First-principles data

At the DFT (r2SCAN) level, F occupying the oxygen site in underdense a-InGaZnO4 (ρ = 5.24 g cm⁻³) (at an O site originally bonded to Ga at 1.83 Å, Zn at 1.98 Å, In at 2.05 Å) (remark: a learned potential made the glass; not checked against measurements; one site in one model; includes a lasting rearrangement of the glass) shows a transition level below conduction band (+1/-1) of -0.38 eV.

At the HISS level, oxygen vacancy in amorphous gallium–zinc oxide (Ga:Zn atomic ratio 2:1) (168-atom sample no. 3) (remark: a learned potential made the glass; not checked against measurements) shows a transition level below conduction band (+2/0, between each charge's most stable site) of 0.40 eV.

According to HISS, oxygen interstitial defect in a-In-Zn-O, In/Zn = 5/1 (at a site where it rests at charge 0 as a peroxide ion, with O bonded to Zn at 1.98 Å, Zn at 2.05 Å, In at 2.22 Å, and O bonded to Zn at 2.01 Å, In at 2.42 Å, In at 2.44 Å) (remark: a learned potential made the glass; not checked against measurements, and a related check on crystals missed; one site in one model; includes a lasting rearrangement of the glass) has a transition level below conduction band (0/-2) of 0.74 eV and a transition level above valence band (0/-2) of 2.06 eV.

At the DD-PBE0 level, O interstitial in amorphous In-Ga-Zn-O (In:Ga:Zn = 2:1:1) (at a site where it rests at charge 0 as a peroxide ion, with O bonded to In at 2.12 Å, In at 2.22 Å, and O bonded to Zn at 2.01 Å, In at 2.16 Å) (remark: a learned potential made the glass; not checked against measurements, and a related check on crystals missed; one site in one model) shows a transition level below conduction band (0/-2) of 0.71 eV and a transition level above valence band (0/-2) of 2.39 eV.

According to HISS, F on O's site in amorphous In-Ga-Zn oxide (In:Ga:Zn = 4:2:3) (at an O site originally bonded to Ga at 1.88 Å, Zn at 2.05 Å, Zn at 2.06 Å, In at 2.41 Å) (remark: a learned potential made the glass; not checked against measurements; one site in one model) has a transition level below conduction band (+1/-1) of -0.29 eV.

At the DD-PBE0 level, an O2 molecule at an interstitial site in amorphous InGaZnO with an In:Ga:Zn ratio of 1:3:2 (at a site beside a void where it rests at charge 0 as a triplet O2 molecule, with O bonded to no metal, and O bonded to no metal) (remark: a learned potential made the glass; not checked against measurements, and a related check on crystals missed; one site in one model) shows a transition level below conduction band (0/-2) of 0.83 eV, a transition level below conduction band (0/-1) of 0.74 eV and a transition level below conduction band (-1/-2) of 0.91 eV.

At the hybrid DFT (HSE06) level, N on O's site in amorphous In-Ga-Zn oxide (In:Ga:Zn = 5:1:3) (at an O site originally bonded to Ga at 1.79 Å, Zn at 1.88 Å, In at 2.10 Å) (remark: a learned potential made the glass; not checked against measurements, and a related check on crystals missed; a single hole may be bound too weakly; one site in one model) shows a transition level below conduction band (+1/0) of -0.01 eV, a transition level below conduction band (0/-1) of -0.12 eV, a transition level above valence band (+1/0) of 2.07 eV and a transition level above valence band (0/-1) of 2.17 eV.

According to HSE06 (relaxed in HSE06), one F atom replacing one O atom in amorphous In-Zn oxide (In:Zn atomic ratio 1:1) (at an O site originally bonded to Zn at 1.86 Å, Zn at 1.88 Å, In at 2.07 Å) (remark: a learned potential made the glass; not checked against measurements; one site in one model) has a transition level below conduction band (+1/-1) of -0.58 eV.

At the HISS level, O interstitial in amorphous In-Ga-Zn-O (In:Ga:Zn = 3:1:1) (at a site where it rests at charge 0 as a peroxide ion, with O bonded to In at 2.19 Å, In at 2.24 Å, and O bonded to Zn at 2.05 Å, In at 2.21 Å, In at 2.22 Å) (remark: a learned potential made the glass; not checked against measurements, and a related check on crystals missed; one site in one model) shows a transition level below conduction band (0/-2) of 1.04 eV and a transition level above valence band (0/-2) of 2.08 eV.

At the DFT (r2SCAN) level, oxygen vacancy in amorphous gallium–zinc oxide (Ga:Zn atomic ratio 5:1) (174-atom sample no. 3) (remark: a learned potential made the glass; not checked against measurements; the RPA puts such levels lower in energy; corrected for the glass's own relaxation) shows a transition level below conduction band (+2/0, between each charge's most stable site) of 0.04 eV.

According to HISS, N on O's site in amorphous In-Ga-Zn oxide (In:Ga:Zn = 2:1:2) (at an O site originally bonded to Zn at 1.96 Å, In at 2.10 Å, In at 2.18 Å, In at 2.33 Å) (remark: a learned potential made the glass; not checked against measurements, and a related check on crystals missed; a single hole may be bound too weakly; one site in one model; may include the glass's own relaxation) has a transition level below conduction band (0/-1) of 0.73 eV and a transition level above valence band (0/-1) of 2.56 eV.

According to HSE06 (relaxed in HSE06), N on O's site in amorphous In-Zn oxide (In:Zn = 1:5) (at an O site originally bonded to Zn at 1.95 Å, Zn at 1.96 Å, Zn at 1.96 Å, Zn at 2.01 Å) (remark: a learned potential made the glass; not checked against measurements, and a related check on crystals missed; the RPA puts such levels lower in energy; one site in one model) has a transition level below conduction band (+1/-1) of 0.62 eV.

At the HSE06 (relaxed in HSE06) level, amorphous Ga-Zn-O (Ga:Zn = 1:5) containing one interstitial O2 molecule (at a site beside a void where it rests at charge 0 as a triplet O2 molecule, with O bonded to no metal, and O bonded to Zn at 2.47 Å) (remark: a learned potential made the glass; not checked against measurements, and a related check on crystals missed; one site in one model; includes a lasting rearrangement of the glass) shows a transition level below conduction band (0/-2) of 1.02 eV and a transition level below conduction band (-1/-2) of 1.11 eV.

According to DFT (r2SCAN), one F atom replacing one O atom in amorphous In-Ga oxide (In:Ga atomic ratio 1:1) (at an O site originally bonded to Ga at 1.85 Å, Ga at 1.88 Å, Ga at 2.04 Å) (remark: a learned potential made the glass; not checked against measurements; one site in one model; includes a lasting rearrangement of the glass; in a larger cell the conduction band may take its electrons) has a transition level below conduction band (+1/-1) of -1.57 eV.

At the DD-PBE0 level, self-trapped holes (peroxide, charge state +2) in amorphous In-Zn-O (In:Zn = 1:2) (mean over sites at the top of the valence band) (remark: a learned potential made the glass; not checked against measurements, and a related check on crystals missed) shows a transition level below conduction band (+2/0) of 1.68 eV and a transition level above valence band (+2/0) of 1.04 eV.

According to hybrid DFT (HSE06), O interstitial in amorphous In-Ga-Zn-O (In:Ga:Zn = 2:1:3) (at a site where it rests at charge 0 as a peroxide ion, with O bonded to Zn at 2.14 Å, In at 2.27 Å, In at 2.34 Å, and O bonded to Zn at 2.06 Å, Zn at 2.07 Å, Ga at 2.23 Å) (remark: a learned potential made the glass; not checked against measurements, and a related check on crystals missed; a single hole may be bound too weakly; one site in one model) has a transition level below conduction band (0/-1) of -0.35 eV and a transition level above valence band (0/-1) of 2.58 eV.